{"formula": "AgAuZr2", "sg": "P4mm", "case": "(110) surface plane, thickness t = 4.9 Å", "xc": "DFT-PBEsol", "DOS near EF (about ±0.2 eV) [states/eV per atom]": 1.161}
{"formula": "ordered Cd0.75Zn0.25O", "sg": "Cmmm", "case": "neutral missing O atom (v_{O}) (next to 5 Cd and 1 Zn), periodic cell with 32 atoms", "xc": "DFT-r2SCAN", "average outward displacement of the defect's nearest neighbors [Å]": -0.038, "maximum host-atom displacement Δr_max [Å]": 0.193}
{"formula": "ScF3", "sg": "R-3c", "case": "neutral interstitial H (H_{i}), periodic cell with 32 atoms", "xc": "DFT-HSE06", "computed width of the largest electronic gap close to EF [eV]": 6.426, "computed highest occupied to lowest unoccupied eigenvalue gap [eV]": 6.426, "total spin magnetic moment of the cell [Bohr magnetons]": 1, "largest atomic spin magnetic moment [Bohr magnetons]": 0.387}
{"formula": "Zr3S2Se3Te", "case": "neutral Zr vacancy (next to 1 S, 4 Se and 1 Te) in a sheet, 27-atom cell, from the pure elements", "xc": "DFT-r2SCAN", "formation enthalpy [eV]": 5.68}
{"formula": "Al5NP4", "sg": "I-4", "case": "neutral antisite P on the Al sublattice (P_{Al}) (next to 4 P), 30-atom simulation cell, with respect to the elemental phases", "xc": "SevenNet-0+D3(BJ) (machine-learned potential)", "formation enthalpy [eV]": 1.51}
{"formula": "ordered Fe3Ga0.5Al0.5", "sg": "P4/mmm", "case": "Ni replacing Fe (Ni_{Fe}) (next to 4 Al and 8 Fe), doped with 4.17% nickel", "xc": "DFT-r2SCAN", "DOS near EF (about ±0.4 eV) [states/eV per atom]": 0.464, "spin polarization P close to the Fermi level [%]": -42.69, "total spin magnetic moment of the cell [Bohr magnetons]": 56.2, "largest atomic spin magnetic moment [Bohr magnetons]": 2.641}
{"formula": "PdNi3PtZr", "sg": "R3m", "xc": "DFT-PBEsol", "computed energy band gap [eV]": 0.00}
{"formula": "Ti2MgCaO6", "sg": "Pmn21", "xc": "DFT-r2SCAN", "hole effective mass mh* harmonically averaged over directions [m_0]": 0.883}